Crystal	Case	Method	Remark	Rigid-band electron optical mass along [100] of the dopant-free host at the same carrier concentration [m₀]	Drude optical mass parallel to b for the undoped host bands rigidly filled with the same number of conduction electrons [m₀]	Rigid-band optical mass m*_opt along c of the undoped crystal at matched electron density [m₀]
MgZnO2 (Pmc21) with Ga on 12.5% of the Zn sites (2.6×10²¹ cm⁻³)	ordered alloy, periodic array of neutral dopants, at the undoped r2SCAN lattice, no spin-orbit coupling	LAK on r²SCAN geometries	the same calculation in HSE06 missed its lab check	0.587	0.606	0.596
MgZnO₂(Pmc21):Al_Zn 6.25%, 1.3×10²¹ cm⁻³	ordered alloy, periodic array of neutral dopants, at the undoped r2SCAN lattice, no spin-orbit coupling	HSE06 on r²SCAN geometries	this method missed its lab check	0.480	0.496	0.488
MgZnO₂(Pmc21):Ta_Mg 6.25%, 1.3×10²¹ cm⁻³	ordered alloy, periodic array of neutral dopants, at the undoped r2SCAN lattice, site symmetry 1, no spin-orbit coupling	HSE06 on r²SCAN geometries	this method missed its lab check; another form is close in energy, and other methods may prefer it	0.480	0.496	0.488
MgZnO₂(Pmc21):Si_Mg 6.25%, 1.3×10²¹ cm⁻³	ordered alloy, periodic array of neutral dopants, at the undoped r2SCAN lattice, no spin-orbit coupling	LAK on r²SCAN geometries	the same calculation in HSE06 missed its lab check	0.587	0.606	0.596